Tl3VI6 in R3, u: 6.5, double counting: following, kelvin: 600 by PBEsol+DMFT at 600 K with U = 6.5 eV => magnetic ions' share of the states at the poorer edge of the gap by DMFT, taken as 0 if there is no gap or a wide band sets it 55 %
RbFeMo2O8 in P-3 by r²SCAN+U => energy of formation -1.99 eV per atom
Mn3Sb4 in C2/m by GGA-PBE => volume 21.5 Å³ per atom
BaFe2(PO4)2 in R-3 by r²SCAN+U => net moment 0.00 μB per atom
rhombohedral Ta$_2$Be$_2$C$_3$ in R$\bar{3}$m, rhombohedral by r2SCAN meta-GGA => net moment 0.00 μB per atom
tetragonal TaWB in P4/mbm, tetragonal by r2SCAN meta-GGA => volume 12.9 Å³ per atom
orthorhombic GdU$_2$O$_6$ in Imm2, orthorhombic by r²SCAN+U => density 10.13 g/cm³, energy above competing phases 12 meV/atom
trigonal MgNiI$_2$ in P3m1, trigonal by r²SCAN+rVV10 => net moment 0.00 μB per atom
ThRhGe in I41md by isotropic Eliashberg theory in PBEsol => superconducting temperature by isotropic Eliashberg theory 8.5 K
rhombohedral Hg$_3$FeF$_6$ in R32, rhombohedral by r²SCAN+U => net moment 0.00 μB per atom
orthorhombic Ba$_2$LaInSe$_5$ in Cmc2$_1$, orthorhombic, gap: HSE06, wavelength: 589, thickness: 500 by r²SCAN with independent particles and HSE06's gap, where absorption reaches 1 per μm => photon energy at which absorption reaches 1 per μm 2.08 eV
orthorhombic CuAsSe in Cmc2$_1$, orthorhombic by r²SCAN+rVV10 => net moment 0.00 μB per atom
tetragonal K$_2$TcO$_4$ in I4/mmm, tetragonal by HSE06 hybrid DFT => theoretical band gap 1.41 eV
orthorhombic Cs$_2$Zn$_3$Se$_4$ in Ibam, orthorhombic by r²SCAN+rVV10 => net moment 0.00 μB per atom
trigonal Ti$_2$Cl in P$\bar{3}$m1, trigonal by rev-vdW-DF2 => energy of formation -0.82 eV per atom
tetragonal Sr$_2$IBrF$_2$ in P4mm, tetragonal by HSE06 hybrid DFT => theoretical band gap 5.74 eV
trigonal LaZn$_2$As$_2$ in P$\bar{3}$m1, trigonal by r2SCAN meta-GGA => density 6.33 g/cm³, energy above competing phases 69 meV/atom, cohesive energy 3.33 eV/atom, states at Fermi level 0.34 per eV per atom
orthorhombic ZrBC in Cmcm, orthorhombic by r2SCAN meta-GGA => volume 10.8 Å³ per atom
monoclinic CaCoTc$_2$O$_6$ in Pc, monoclinic by r²SCAN+U => density 5.89 g/cm³, energy above competing phases 51 meV/atom
trigonal K$_4$WO$_4$Te in P3m1, trigonal by r²SCAN+rVV10 => volume 24.6 Å³ per atom
tetragonal cesium pentazolate in I4cm, tetragonal by HSE06 hybrid DFT => theoretical least direct gap 7.39 eV, density 3.01 g/cm³, energy above competing phases 91 meV/atom
tetragonal Tl$_4$TaS$_4$Br in I$\bar{4}$, tetragonal by rev-vdW-DF2 => energy of formation -0.71 eV per atom
trigonal Be$_5$Si$_5$C$_6$N$_2$ in P3m1, trigonal by r2SCAN meta-GGA => energy of formation -0.46 eV per atom
cubic LiCu$_2$Al in Fm$\bar{3}$m, cubic by GGA-PBE => energy of formation -0.23 eV per atom